Calculated properties

compound  symmetry  system  method  remark  result
TaCuAl$_2$  I4/mmm, tetragonal  +1.12% shear strain between [100] and [001]  optB86b-vdW  -  mean density of states in a window of roughly ±0.2 eV centred on E$_F$ 1.092 states/eV per atom; avg. Fermi velocity v$_F$ 2.735 10⁵ m/s; energy relative to the unstrained structure 0.419 meV atom⁻¹; shear stress σ$_s$ 0.794 GPa
platinum manganese  P4/mmm, tetragonal  -  PBEsol  not the ground state  mean density of states in a window of roughly ±0.2 eV centred on E$_F$ 0.577 states/eV per atom; avg. Fermi velocity v$_F$ 4.972 10⁵ m/s; spin polarization around the Fermi energy -11.43 %; Voigt–Reuss–Hill shear modulus 75.50 GPa; Young's modulus E in the Hill approximation 198.2 GPa; c$_{11}$ 266.5 GPa
MnFe$_6$Pt$_2$Ni  P4mm, tetragonal  -  PBEsol  doubtful  mean density of states in a window of roughly ±0.2 eV centred on E$_F$ 0.879 states/eV per atom; spin polarization around the Fermi energy -24.58 %; largest atomic spin magnetic moment 2.788 μ_B
Ga$_2$Al$_2$N$_2$AsP  P2, monoclinic  +1.5% biaxial strain in the (001) plane, other dimensions held  PBE  doubtful  mean density of states in a window of roughly ±0.2 eV centred on E$_F$ 0.102 states/eV per atom
IrPtNi$_2$Si$_4$  Pm, monoclinic  +1.2% biaxial strain in the (100) plane  RPBE  -  mean density of states in a window of roughly ±0.2 eV centred on E$_F$ 0.307 states/eV per atom
HfZr$_3$C$_4$  Pm$\bar{3}$m, cubic  -  LDA  -  mean density of states in a window of roughly ±0.2 eV centred on E$_F$ 0.136 states/eV per atom
WSiC$_2$  P6$_3$mc, hexagonal  -1% biaxial strain in the (11-20) plane  PBEsol  -  mean density of states in a window of roughly ±0.2 eV centred on E$_F$ 0.456 states/eV per atom; energy relative to the unstrained structure 3.477 meV atom⁻¹; avg. in-plane stress (+ = tension) -4.814 GPa
WTaS$_4$  -  two-dimensional structure, on the lattice of WVS4  PBE  -  mean density of states in a window of roughly ±0.2 eV centred on E$_F$ 0.471 states/eV per atom
NbSSe  P$\bar{6}$m2, hexagonal  -  PBE+D3(BJ)  -  mean density of states in a window of roughly ±0.2 eV centred on E$_F$ 0.897 states/eV per atom
β-Sn-type indium antimonide  -  +0.5% biaxial strain in the (001) plane  r2SCAN+rVV10  -  mean density of states in a window of roughly ±0.2 eV centred on E$_F$ 0.389 states/eV per atom; avg. Fermi velocity v$_F$ 12.57 10⁵ m/s
Mn$_2$SeTe  P$\bar{6}$m2, hexagonal  +1.2% biaxial strain in the (0001) plane  PBEsol  doubtful  mean density of states in a window of roughly ±0.2 eV centred on E$_F$ 0.090 states/eV per atom
Li$_2$PtOsO$_6$  R$\bar{3}$, rhombohedral  -2% biaxial strain in the (0001) plane  revTPSS  -  mean density of states in a window of roughly ±0.2 eV centred on E$_F$ 0.414 states/eV per atom
Lu$_6$GaAlC$_2$  P4/mmm, tetragonal  -  PW91  doubtful  mean density of states in a window of roughly ±0.2 eV centred on E$_F$ 0.167 states/eV per atom
Sn$_3$SiGe$_4$  R3, rhombohedral  +2% biaxial strain in the (0001) plane  PBE  -  mean density of states in a window of roughly ±0.2 eV centred on E$_F$ 0.373 states/eV per atom; energy relative to the unstrained structure 4.084 meV atom⁻¹; avg. in-plane stress (+ = tension) 1.360 GPa
CoPt$_2$PdSi$_4$  Pm, monoclinic  -  r2SCAN  -  mean density of states in a window of roughly ±0.2 eV centred on E$_F$ 0.267 states/eV per atom
K$_3$Au$_3$Bi$_2$  P$\bar{6}$m2, hexagonal  -  r2SCAN+D3(BJ)  -  mean density of states in a window of roughly ±0.2 eV centred on E$_F$ 0.286 states/eV per atom
Ti$_4$Si$_3$Ge  P2/m, monoclinic  -1.5% uniaxial strain along [100]  PBE  -  mean density of states in a window of roughly ±0.2 eV centred on E$_F$ 0.527 states/eV per atom; energy relative to the unstrained structure 1.318 meV atom⁻¹; uniaxial stress σ (positive in tension) -1.599 GPa
FePtNi2  C2/m  -  PBE  -  mean density of states in a window of roughly ±0.2 eV centred on E$_F$ 1.272 states/eV per atom; avg. Fermi velocity v$_F$ 2.425 10⁵ m/s; spin polarization around the Fermi energy -71.99 %; largest atomic spin magnetic moment 2.797 μ_B
NbSi$_4$C$_3$Ge$_2$  P3m1, trigonal  at 12 GPa  r2SCAN  -  mean density of states in a window of roughly ±0.2 eV centred on E$_F$ 0.293 states/eV per atom
Nb$_4$TaN$_5$  R$\bar{3}$m, rhombohedral  -  SCAN  -  mean density of states in a window of roughly ±0.2 eV centred on E$_F$ 0.433 states/eV per atom
Li$_3$Au  Fm$\bar{3}$m, cubic  -  revTPSS  -  mean density of states in a window of roughly ±0.2 eV centred on E$_F$ 0.326 states/eV per atom; avg. Fermi velocity v$_F$ 7.260 10⁵ m/s
B2 ZrRu  Pm-3m  -  WC  -  mean density of states in a window of roughly ±0.2 eV centred on E$_F$ 0.305 states/eV per atom
BP  P-6m2  -  PBEsol  -  mean density of states in a window of roughly ±0.2 eV centred on E$_F$ 0.314 states/eV per atom; avg. Fermi velocity v$_F$ 14.24 10⁵ m/s; total energy per atom referenced to the zinc-blende (B3) structure 1222 meV atom⁻¹
HgBa$_2$CuO$_4$  P4/mmm, tetragonal  +1.5% uniaxial strain along [100], other dimensions held  PBEsol  -  mean density of states in a window of roughly ±0.2 eV centred on E$_F$ 0.091 states/eV per atom; energy relative to the unstrained structure 1.441 meV atom⁻¹
TiSSe  -  two-dimensional structure  LDA  -  mean density of states in a window of roughly ±0.2 eV centred on E$_F$ 0.284 states/eV per atom
TaWSi$_4$  C2/m, monoclinic  -3% uniaxial strain along [100]  BLYP  -  mean density of states in a window of roughly ±0.2 eV centred on E$_F$ 0.237 states/eV per atom
HfCoNiSi2  I-4m2  +3% uniaxial strain along [001]  PBEsol  -  mean density of states in a window of roughly ±0.2 eV centred on E$_F$ 0.744 states/eV per atom; largest atomic spin magnetic moment 0.003 μ_B
Zn$_3$Pt$_3$Si$_2$  Pmmm, orthorhombic  at 12 GPa  PBEsol  -  mean density of states in a window of roughly ±0.2 eV centred on E$_F$ 0.267 states/eV per atom
ZnN2  I4/mmm  -  r2SCAN  -  mean density of states in a window of roughly ±0.2 eV centred on E$_F$ 0.511 states/eV per atom; avg. Fermi velocity v$_F$ 5.950 10⁵ m/s
cadmium germanium nitride  P3m1, trigonal  +3% biaxial strain in the (0001) plane, other dimensions held  rSCAN  -  mean density of states in a window of roughly ±0.2 eV centred on E$_F$ 0.139 states/eV per atom
KYPt2As2  Pmm2  on the lattice of KYPt2Sb2  PBE  -  mean density of states in a window of roughly ±0.2 eV centred on E$_F$ 0.514 states/eV per atom
Si$_2$GeSn  P3m1, trigonal  -  PBE  -  mean density of states in a window of roughly ±0.2 eV centred on E$_F$ 0.105 states/eV per atom